Simulation summary

In the lab, Cs2O (R-3m) shows an electron affinity of 0.6 eV (n-type). We ran DD-RSH-CAM, with the vacuum from r2SCAN+rVV10 on the (0001) surface plane of trigonal cesium oxide Cs2O (No. 164) and found that its ionisation potential of the most stable crystal face calculated with DD-RSH-CAM is 2.82 eV and its electron affinity χ calculated with DD-RSH-CAM is -0.72 eV. We ran DD-RSH-CAM, with the vacuum from r2SCAN+rVV10 on the (0001) surface plane of rhombohedral InAsO3 (No. 148) and found that its ionisation potential of the most stable crystal face calculated with DD-RSH-CAM is 4.25 eV and its electron affinity χ calculated with DD-RSH-CAM is 2.89 eV. When the (100) surface of MgGeI4 (C2/m) is calculated with DD-RSH-CAM, with the vacuum from r2SCAN+rVV10, the ionisation potential of the most stable crystal face calculated with DD-RSH-CAM is 6.17 eV and the electron affinity χ calculated with DD-RSH-CAM is 2.90 eV. When the (001) surface plane of tetragonal silver aluminum iodide AgAlI4 (No. 121) is calculated with DD-RSH-CAM, with the vacuum from r2SCAN+rVV10, the ionisation potential of the most stable crystal face calculated with DD-RSH-CAM is 7.34 eV and the electron affinity χ calculated with DD-RSH-CAM is 2.42 eV. When the (0001) surface plane of trigonal TlSbO3 (No. 163) is calculated with DD-RSH-CAM, with the vacuum from r2SCAN+rVV10, the ionisation potential of the most stable crystal face calculated with DD-RSH-CAM is 5.85 eV and the electron affinity χ calculated with DD-RSH-CAM is 1.81 eV. When the (0001) surface plane of CdI2-type GeI2 is calculated with DD-RSH-CAM, with the vacuum from r2SCAN+rVV10, the ionisation potential of the most stable crystal face calculated with DD-RSH-CAM is 5.98 eV and the electron affinity χ calculated with DD-RSH-CAM is 3.31 eV.